Crystal & Symmetry & Case & Functional & Remark & Result \\
\hline
indium gallium zinc oxide (InGaZnO4) & P2/m & interstitial H atom next to a native O interstitial, Ga and Zn ordered in rows, charge -1, atom: Ga with 6 O at 1.92 to 2.11 Å, 1.9 Å from the defect & HSE06 ΔSCF on r²SCAN geometries & such values missed their lab check, which had only other elements & binding-energy shift of the Ga 2p photoemission peak from its position in the defect-free material -0.69 eV \\
SiO2/GaN(1-100) & - & Ga atom (bonded to 1 O at 1.81 Å and 3 N at 1.96 to 1.99 Å; 0.6 Å into the GaN from the interface) in a stack & HSE06 ΔSCF & atoms' shifts narrowly missed their lab check; one small model of the interface & Ga 2p XPS peak shift toward higher binding energy from the average position inside the GaN 0.20 eV \\
Ga2O3 in the amorphous state & - & Ga atom (with a share of the trapped electrons; neighbours O at 1.91, 1.93 and 1.95 Å; nearest metal Ga at 2.45 Å; 1.14 Å from the defect) at an O vacancy holding one H (charge -1; as H on metal; the missing O was bonded to 3 Ga; nearest metals Ga at 1.1 Å, Ga at 1.6 Å, Ga at 2.5 Å, Ga at 3.1 Å and Ga at 3.4 Å) & r²SCAN ΔSCF & not checked against measurements; a learned potential made the glass; metals trap two of the electrons, and in HSE06 such forms are almost never as stable as charge +1; without the cell's charged background, about 0.2 eV higher per unit of positive charge & gallium 2p core-level binding energy minus its mean value in the film without defects -0.08 eV \\
amorphous In-Ga-Zn-O (In:Ga:Zn = 3:1:2) & - & Ga atom (neighbours O at 1.83, 1.86, 1.90 and 1.91 Å; nearest metal In at 3.23 Å), quenched structure 5, no defects & HSE06 ΔSCF on r²SCAN geometries & not checked against measurements; a learned potential made the glass & gallium 2p core-level binding energy minus its mean value in the film without defects -0.07 eV \\
wurtzite GaN & P63mc & Mg on Ga's site next to a vacancy of N, charge 0, atom: Ga with 3 N at 1.95 Å, 1.9 Å from the defect & HSE06 ΔSCF on r²SCAN geometries & such values missed their lab check, which had only other elements & binding-energy shift of the Ga 2p photoemission peak from its position in the defect-free material 0.29 eV \\
amorphous In-Ga-Zn-O (In:Ga:Zn = 1:3:6) & - & Ga atom (with a share of the trapped electrons; neighbours O at 1.89, 1.92 and 1.97 Å; nearest metal Ga at 2.41 Å; 1.69 Å from the defect) at an O vacancy holding one H (charge -1; as H on metal; the missing O was bonded to 1 In, 2 Ga and 1 Zn; nearest metals Ga at 1.7 Å, Ga at 1.7 Å, Zn at 1.9 Å, In at 2.6 Å and Ga at 3.2 Å) & r²SCAN ΔSCF & not checked against measurements; a learned potential made the glass; metals trap two of the electrons, and in HSE06 such forms are almost never as stable as charge +1; without the cell's charged background, about 0.2 eV higher per unit of positive charge & gallium 2p core-level binding energy minus its mean value in the film without defects -0.20 eV \\
amorphous In-Ga-Zn-O (In:Ga:Zn = 1:4:1) & - & Ga atom (with a share of the trapped electrons; neighbours O at 1.89, 1.97 and 1.99 Å; nearest metal Zn at 2.37 Å; 2.51 Å from the defect) at interstitial H (charge -1; as a hydroxyl; nearest metals Ga at 2.4 Å, Ga at 2.4 Å, Ga at 2.4 Å, Ga at 2.5 Å and Ga at 2.8 Å) & r²SCAN ΔSCF & not checked against measurements; a learned potential made the glass; it may ionize in a larger cell; metals trap two of the electrons, and in HSE06 such forms are almost never as stable as charge +1; without the cell's charged background, about 0.2 eV higher per unit of positive charge & gallium 2p core-level binding energy minus its mean value in the film without defects -0.80 eV \\
Al2O3/In0.5Ga0.5As(110) & - & Ga atom (bonded to 3 As at 2.43 to 2.46 Å; 0.0 Å from the defect's centre; 1.3 Å into the In0.5Ga0.5As from the interface) at a Ga dangling bond (backed by three As) (charge +1; 1.3 Å into the In0.5Ga0.5As from the interface) in a stack & r²SCAN ΔSCF on HSE06 geometries & atoms' shifts narrowly missed their lab check; one small model of the interface; the alloy is an ordered stand-in & Ga 2p core-level shift relative to the mean binding energy inside defect-free In0.5Ga0.5As 0.63 eV \\
a-In-Ga-O (cation ratio In:Ga = 1:1) & - & metal atom (of those within 4 Å) whose 1s level changes most at interstitial H (charge +1) & LAK ΔSCF on r²SCAN geometries & not checked against measurements; a learned potential made the glass; without the cell's charged background, about 0.2 eV higher per unit of positive charge; some sites include a lasting rearrangement of the glass & Ga 2p binding energy minus its mean value in the defect-free film (averaged over 6 Ga sites) 0.27 eV; lowest Ga 2p binding energy shift among 6 Ga sites with respect to the Ga average in the defect-free film -0.19 eV; ΔBE(Ga 2p) relative to the Ga mean in the defect-free film (max of 6 Ga sites) 0.59 eV; In 3d binding energy minus its mean value in the defect-free film (averaged over 10 In sites) 0.40 eV; lowest In 3d binding energy shift among 10 In sites with respect to the In average in the defect-free film 0.03 eV; ΔBE(In 3d) relative to the In mean in the defect-free film (max of 10 In sites) 0.77 eV \\
amorphous In-Ga-Zn-O (In:Ga:Zn = 1:3:2) & - & Ga atom (neighbours O at 1.80, 1.83 and 1.88 Å; H at 1.63 Å; nearest metal Ga at 3.05 Å; 1.63 Å from the defect) at an O vacancy holding two H (charge 0; as two H on metals; the missing O was bonded to 2 Ga and 1 Zn; nearest metals Ga at 1.9 Å, Ga at 2.0 Å, Zn at 2.2 Å, Ga at 3.1 Å and Ga at 3.2 Å) & HSE06 ΔSCF on r²SCAN geometries & not checked against measurements; a learned potential made the glass & gallium 2p core-level binding energy minus its mean value in the film without defects -0.05 eV \\
amorphous In-Ga-Zn-O (In:Ga:Zn = 3:1:1) & - & Ga atom (neighbours O at 1.82, 1.84 and 1.94 Å; H at 1.56 Å; nearest metal In at 3.05 Å; 1.56 Å from the defect) at interstitial H (charge -1; as H on metal; nearest metals Ga at 1.6 Å, Ga at 2.1 Å, Ga at 3.1 Å, In at 3.2 Å and In at 3.2 Å) & HSE06 ΔSCF on r²SCAN geometries & not checked against measurements; a learned potential made the glass; usually not the lowest form at this charge; without the cell's charged background, about 0.2 eV higher per unit of positive charge & gallium 2p core-level binding energy minus its mean value in the film without defects -0.78 eV \\
Al0.25Ga0.75N coherently grown on (0001)-oriented GaN & - & Ga atom (bonded to 1 H at 1.83 Å and 4 N at 1.98 to 2.03 Å; bonded to the added H; 6.1 Å into the Al0.25Ga0.75N from the interface at the N face (000-1) of GaN) at interstitial H (charge -1; 5.4 Å into the Al0.25Ga0.75N from the interface at the N face (000-1) of GaN) in a stack & r²SCAN ΔSCF on HSE06 geometries & atoms' shifts narrowly missed their lab check; one small model of the interface; the alloy is an ordered stand-in; includes this model's interface dipole & Ga 2p core-level shift relative to the mean binding energy inside defect-free GaN -0.62 eV \\
amorphous In-Ga-Zn oxide (In:Ga:Zn = 2:1:3) & - & Ga atom (neighbours O at 1.83, 1.85 and 1.85 Å; H at 1.68 Å; nearest metal In at 3.04 Å; 1.68 Å from the defect) at an O vacancy holding one H (charge +1; as H on metal; the missing O was bonded to 1 In, 1 Ga and 2 Zn; nearest metals Ga at 1.8 Å, Zn at 2.0 Å, Zn at 2.4 Å, In at 2.6 Å and Zn at 3.5 Å) & HSE06 ΔSCF on r²SCAN geometries & not checked against measurements; a learned potential made the glass; without the cell's charged background, about 0.2 eV higher per unit of positive charge & gallium 2p core-level binding energy minus its mean value in the film without defects 0.37 eV \\
amorphous SiO2 on β-Ga2O3(001) & - & Ga atom (bonded to 6 O at 1.89 to 2.12 Å; 1.9 Å into the β-Ga2O3 from the interface) in a stack & PBEsol ΔSCF on HSE06 geometries & atoms' shifts narrowly missed their lab check; one small model of the interface & Ga 2p photoemission peak shift on the binding-energy scale, measured from the mean position inside the β-Ga2O3 0.34 eV; initial-state part of the Ga 2p shift (relative to the mean line inside the β-Ga2O3) 0.15 eV; final-state (screening) part of the Ga 2p shift (relative to the mean line inside the β-Ga2O3) 0.19 eV \\
a-In-Ga-O (cation ratio In:Ga = 1:2) & - & nearest metal to an H on metal at an O vacancy holding one H (charge -1; with two electrons trapped on metals) & r²SCAN ΔSCF & not checked against measurements; a learned potential made the glass; without the cell's charged background, about 0.2 eV higher per unit of positive charge; some sites may ionize in a larger cell; most sites are probably less stable than at charge +1 & Ga 2p binding energy minus its mean value in the defect-free film (averaged over 4 Ga sites) -0.21 eV; lowest Ga 2p binding energy shift among 4 Ga sites with respect to the Ga average in the defect-free film -0.50 eV; ΔBE(Ga 2p) relative to the Ga mean in the defect-free film (max of 4 Ga sites) 0.12 eV \\
amorphous Al2O3 on amorphous InGaZn4O7 & - & Ga atom (bonded to 5 O at 1.88 to 2.12 Å; 5.9 Å into the amorphous InGaZn4O7 from the interface) in a stack & PBEsol ΔSCF on HSE06 geometries & atoms' shifts narrowly missed their lab check; one small model of the interface & Ga 2p CLS vs. mean BE inside a-InGaZn4O7 0.35 eV; initial-state ΔBE(Ga 2p) vs. mean line in the a-InGaZn4O7 interior 0.38 eV; core-hole screening contribution to the Ga 2p shift with respect to the average line in the interior of the amorphous InGaZn4O7 -0.03 eV \\